Crystal & Symmetry & System & Functional & Plasma frequency of the conduction electrons [eV] \\
\hline
NaCaBe$_{2}$As$_{4}$ & P4mm, #99 & - & r2SCAN+rVV10, from the optical spectrum & 5.63 \\
Li$_{5}$Mg$_{2}$In$_{2}$Al & R-3m, #166 & wavelength: 300, thickness: 10 & PBEsol, from the optical spectrum & 5.63 \\
BaCdSbP & P4/nmm & - & r2SCAN+rVV10, from the optical spectrum & 4.24 \\
molybdenum boron carbide (Mo$_{2}$BC) & Cmcm, #63 & - & r2SCAN+rVV10, from the optical spectrum & 4.89 \\
Sr$_{3}$Hg$_{2}$ & P4/mbm, #127 & - & r2SCAN, from the optical spectrum & 2.96 \\
YRuPO & P4/nmm, #129 & wavelength: 633, thickness: 10 & r2SCAN, from the optical spectrum & 2.93 \\
BaPdAs$_{2}$ & Cmcm, #63 & - & r2SCAN, from the optical spectrum & 3.79 \\
RbCuAu$_{2}$ & P6/mmm, #191 & - & r2SCAN+rVV10, from the optical spectrum & 6.16 \\
Mg2ZnGa2 & Fdd2 & wavelength: 250, thickness: 10 & PBEsol, from the optical spectrum & 6.32 \\
Li$_{5}$Hg$_{2}$Bi$_{5}$ & I4mm, #107 & - & r2SCAN+rVV10, from the optical spectrum & 6.98 \\
TiAl2 & I41/amd & - & r2SCAN, from the optical spectrum & 3.40 \\
Y$_{3}$CdC & Pm-3m, #221 & - & r2SCAN+rVV10, from the optical spectrum & 1.97 \\
Tl$_{2}$Te$_{3}$Br & Cmcm, #63 & - & r2SCAN+rVV10, from the optical spectrum & 6.31 \\
SrPd$_{2}$Al$_{2}$ & I4/mmm, #139 & - & r2SCAN, from the optical spectrum & 5.68 \\
Li$_{3}$Zn & P-3m1, #164 & wavelength: 300, thickness: 10 & r2SCAN, from the optical spectrum & 7.20 \\
BaBiPo$_{2}$Te & P2$_{1}$/m, #11 & wavelength: 633, thickness: 10 & r2SCAN, from the optical spectrum & 5.11 \\
LiAl$_{3}$ & I4/mmm, #139 & - & r2SCAN, from the optical spectrum & 7.91 \\
Mg$_{5}$HfAl$_{2}$B$_{4}$ & P-6m2, #187 & wavelength: 532, thickness: 10 & PBEsol, from the optical spectrum & 4.91 \\
Na$_{2}$CaTl & P4mm, #99 & - & r2SCAN+rVV10, from the optical spectrum & 4.56 \\
CaCuSb$_{2}$ & P4/nmm, #129 & - & r2SCAN+rVV10, from the optical spectrum & 4.95 \\
CuAu$_{2}$Sn$_{3}$Sb$_{3}$ & R3m, #160 & - & r2SCAN, from the optical spectrum & 6.00 \\
LiTiPt$_{2}$ & I4/mmm, #139 & - & r2SCAN, from the optical spectrum & 4.66 \\
CaMgAl & Imma, #74 & - & r2SCAN, from the optical spectrum & 5.26 \\
CaCu2Si2 & I4/mmm & - & r2SCAN+rVV10, from the optical spectrum & 5.97 \\